Calculated properties

We ran PET-MAD-S 1.6 (machine-learned potential) on the (11-20) face of Ga3AsSb2 (space group P3m1, #156) (d_slab = 6.4 Å) and found that its surface energy per unit area is 0.59 J m-2.
When the (001) face of KSbS2 (space group C2/c, #15) (d_slab = 8.9 Å) is calculated with PBE+D3(BJ) (remark: doubtful: it includes the strain energy of another functional's geometry), the surface energy per unit area is 0.30 J m-2.
When the (11-20) surface of PbCdSSe (space group P3m1) (8.1 Å film) is calculated with r²SCAN+rVV10 (remark: doubtful: it includes the strain energy of another functional's geometry), the surface energy per unit area is 0.49 J m-2.
We ran SevenNet-0 (machine-learned potential) on the (110) surface of Co (space group Fm-3m) (11.0 Å film) and found that its surface energy per unit area is 2.24 J m-2. In the lab, Co (Fm-3m) shows a mean surface energy of 1.95 J/m² (solid at melting point).
When the (100) face of NaAuO2 (space group C2/m, #12) (d_slab = 8.9 Å) is calculated with DFT (PBE), the surface energy per unit area is 0.20 J m-2.
When the (001) surface of Mo2C (space group Pbcn) (10.4 Å film) is calculated with DFT (PBE), the surface energy per unit area is 3.20 J m-2.
When the (100) face of IrCu2Al3 (space group Cmmm, #65) (d_slab = 6.3 Å) is calculated with PET-MAD-S 1.6 (machine-learned potential), the surface energy per unit area is 1.37 J m-2.
When the (11-20) face of AlBNP (space group P3m1, #156) (d_slab = 7.9 Å) is calculated with DFT (r2SCAN), the surface energy per unit area is 1.39 J m-2.